r²SCAN + one-dimensional multiphonon theory with HSE06 coupling run on quartz (silicon dioxide) (P3₂21, no. 154), K interstitial, total magnetization (μB): 1 for q = 0, 0 for q = -1, metastable minimum for q = 0 (remark: one charge is never the lowest (negative U); near or past the s-wave limit, so it only shows fast capture; depends on where the coupling is taken; such values missed their lab check badly, and real capture can be far faster) finished: direct multiphonon capture cross-section at 300 K (electron capture at charge 0) = 2.6e-13 cm²
PW6B95-D3(BJ)//ωB97X-D3(BJ) run on oxidative addition reaction RhH(CO)₃ + H₂ → RhH₃(CO)₃ in the gas phase (remark: the same calculation in ωB97M-V missed its lab check on activation energies; a lower saddle may exist) finished: transition-state enthalpy at 298 K (relative to the separated reactants, singlet path, step 1 of 2) = 0.7 kJ/mol